At the HSE06 hybrid DFT level, the Ge–vacancy complex (Ge_Si–Va_Si) in Si-I (charge +1, spin 1/2, about Cs symmetry, nucleus: Ge with 3 Si at 2.40 to 2.44 Å, part of the defect, 3.78 Å from the atom with the most spin) (remark: sensitive to the k-mesh) shows a Voronoi atomic spin population ρ of 0.058 electrons, a local s-channel spin population (PAW-sphere projection) of 0.008 electrons, a spin-up minus spin-down p occupation in the atom's PAW sphere of 0.022 electrons and an integrated d spin density inside the atomic PAW sphere of 0.001 electrons. According to DD-PBE0 on HSE06 geometries, the F–H complex (F_O–Hᵢ) in monoclinic HfO₂ (charge -1, spin 1/2, on the O site with 3 Hf at a mean 2.08 Å, about C1 symmetry, nucleus: Hf with 7 O at 2.07 to 2.30 Å, 3.25 Å from the atom with the most spin) (remark: this charge is never the stable one) has a Voronoi atomic spin population ρ of 0.203 electrons.